Computed values

Crystal & Case & Method & Remark & Result \\
\hline
aqueous cleavage of the Si-O bond of Si(OSi(OH)3)(OH)2-OSi(OH)3 (a cluster model of SiO2) by water & associative reaction in pure water with 3 more waters included explicitly & LC-ωPBE-D3(BJ)/SMD//B3LYP-D4 & this method missed its lab check; in ωB97M-V/SMD it lies below a neighboring minimum, so is no barrier from that side; a structure keeps a stray imaginary mode & Gibbs energy ΔG of the Si–O bond-breaking transition state TS3 at 25 °C referenced to infinitely separated reactants 69.4 kJ/mol \\
reaction of Si(NHSiH$_3$)(NH$_2$)$_2$-NHSiH$_3$ (SiN cluster model) with liquid water to break the Si-N bond & associative reaction in pure water with 3 more waters included explicitly & ωB97M-V/C-PCM//B3LYP-D4 & this method missed its lab check; in ωB97M-V/SMD it lies below a neighboring minimum, so is no barrier from that side & ΔG(separated reactants → H-transfer TS3) at 25 °C 42.7 kJ/mol; Gibbs free energy of the fourth transition state (Si-N bond cleavage) relative to the separated reactants at 25 °C 31.0 kJ/mol \\
reaction of Si(NH$_2$)$_3$-NHSiH$_3$ (SiN cluster model) with liquid water to break the Si-N bond & associative reaction in pure water with 3 more waters included explicitly & ωB97M-V/SMD//B3LYP-D4 & this method missed its lab check; in ωB97M-V/SMD it lies below a neighboring minimum, so is no barrier from that side & ΔG(separated reactants → H-transfer TS3) at 25 °C 27.9 kJ/mol \\
aqueous-phase Si–H bond breaking induced by OH⁻ in the SiH$_2$(GeH$_3$)–H cluster representing SiGe & 3 additional explicit H₂O, etchant at 1 mol L⁻¹, associative reaction path & ωB97M-V/SMD//B3LYP-D4 & this method missed its lab check; in ωB97M-V/SMD it lies below a neighboring minimum, so is no barrier from that side & ΔG(separated reactants → H-transfer TS3) at 25 °C 52.8 kJ/mol \\
F⁻-assisted hydrolysis of the Ge–Si bond in Ge(SiH$_3$)(OH)$_2$-SiH$_3$ (SiGe cluster model) in aqueous solution & 3 additional explicit H₂O, etchant at 1 mol L⁻¹, associative reaction path & ωB97M-V/SMD//B3LYP-D4 & this method missed its lab check; in ωB97M-V/SMD it lies below a neighboring minimum, so is no barrier from that side & Gibbs free energy of TS3 (2 H transfers) relative to the separated reactants at 25 °C 125.1 kJ/mol \\
the aqueous cleavage of the Si-O bond of SiH3-OH by HF2⁻ & 3 further explicit waters, etchant at 1 mol/L, associative path & DLPNO-CCSD(T)/CBS//B3LYP-D4 plus ωB97M-V/SMD solvation & this method missed its lab check; no saddle was found, so a constrained structure stands in for it & Gibbs energy ΔG of the Si–O bond-breaking transition state TS3 at 25 °C referenced to infinitely separated reactants 26.1 kJ/mol \\
the aqueous cleavage of the Si-N bond of SiF3-NH2 (a cluster model of silicon nitride) by F⁻ & 3 further explicit waters, etchant at 1 mol/L, associative path & r2SCAN-D4/SMD//B3LYP-D4 & this method missed its lab check; in ωB97M-V/SMD it lies below a neighboring minimum, so is no barrier from that side & Gibbs free energy of TS3 (2 H transfers) relative to the separated reactants at 25 °C -5.1 kJ/mol \\
Si–O bond cleavage in SiH$_3$–OSiH$_3$ (hydrogen silsesquioxane cluster model) by HF with H$_3$O⁺ in aqueous solution & extra explicit H2O: 3, etchant: 1 mol/L, preassociated, mechanism: associative & PBE0-D3(BJ)/SMD//B3LYP-D4 & this method missed its lab check; no saddle was found, so a constrained structure stands in for it & Gibbs energy ΔG of the Si–O bond-breaking transition state TS3 at 25 °C referenced to infinitely separated reactants 34.0 kJ/mol \\